Calculated properties

Al4Sb3As (P-43m), Ge on Al's site, an ordered alloy by r2SCAN+rVV10 with HSE06 band edges (remark: a further charge may be stable; this method missed its lab check) -> q$_{max}$ (stable charge states) 1 e, lowest stable charge state 0.00 e
As2Se3 (C2/m), Cd on As's site, on the 4i site with 6 Se neighbours at a mean 2.68 Å by r2SCAN+rVV10 with HSE06 band edges (remark: a further charge may be stable; this method missed its lab check) -> q$_{max}$ (stable charge states) 0.00 e, lowest stable charge state -1 e